First-principles data

Pt2BiSb (space group P-6m2), neutral Sb vacancy, supercell of 32 atoms by r²SCAN -> average displacement of first-nearest-neighbor atoms away from the defect site 0.127 Å, maximum host-atom displacement Δr_max 0.161 Å
Mg5ZnIn2 (space group C2/m), neutral In antisite on the Mg site (next to 4 In, 6 Mg and 2 Zn), supercell of 32 atoms by r²SCAN -> average displacement of first-nearest-neighbor atoms away from the defect site 0.030 Å, maximum host-atom displacement Δr_max 0.129 Å
Li2FeBr4 (space group Cmmm), neutral Br vacancy (4-fold site), supercell of 28 atoms by r²SCAN (remark: doubtful: the run may have ended in a false, metastable or unconverged electronic or spin state) -> average displacement of first-nearest-neighbor atoms away from the defect site 0.268 Å, maximum host-atom displacement Δr_max 0.359 Å
As8Te3 (space group C2/m), neutral As vacancy (site 4 of 4), supercell of 33 atoms by r2SCAN+D3(BJ) -> average displacement of first-nearest-neighbor atoms away from the defect site 0.081 Å, maximum host-atom displacement Δr_max 0.357 Å
InGa7P2As6 (space group P1), neutral As vacancy (site 1 of 6), supercell of 32 atoms by r²SCAN -> average displacement of first-nearest-neighbor atoms away from the defect site -0.197 Å, maximum host-atom displacement Δr_max 0.825 Å
KC2N2I (space group C2/m), neutral K vacancy, supercell of 24 atoms by r²SCAN -> average displacement of first-nearest-neighbor atoms away from the defect site 0.284 Å, maximum host-atom displacement Δr_max 0.370 Å
Ra2ZrO4 (space group I4/mmm), neutral Ra vacancy, supercell of 35 atoms by r²SCAN -> average displacement of first-nearest-neighbor atoms away from the defect site 0.163 Å, maximum host-atom displacement Δr_max 0.261 Å
LaScPd6 (space group P4/mmm), neutral Pd vacancy (next to 8 Pd and 4 Sc), supercell of 32 atoms by r²SCAN -> average displacement of first-nearest-neighbor atoms away from the defect site -0.038 Å, maximum host-atom displacement Δr_max 0.062 Å
Ga6P2AsSb3 (space group P3m1), neutral Ga vacancy (next to 3 As and 1 Sb), 36-atom cell by r²SCAN -> average displacement of first-nearest-neighbor atoms away from the defect site -0.186 Å, maximum host-atom displacement Δr_max 0.391 Å
Mg3RhPt2 (space group P-3m1), neutral Rh vacancy, supercell of 48 atoms by r²SCAN -> average displacement of first-nearest-neighbor atoms away from the defect site -0.034 Å, maximum host-atom displacement Δr_max 0.049 Å
Ni3AuC (space group Pm-3m), neutral Ni antisite on the Au site, supercell of 35 atoms by r²SCAN -> average displacement of first-nearest-neighbor atoms away from the defect site -0.127 Å, maximum host-atom displacement Δr_max 0.136 Å
Ni2AgAl3 (space group P4/mmm), neutral Ni antisite on the Ag site, supercell of 24 atoms by r²SCAN -> average displacement of first-nearest-neighbor atoms away from the defect site -0.062 Å, maximum host-atom displacement Δr_max 0.098 Å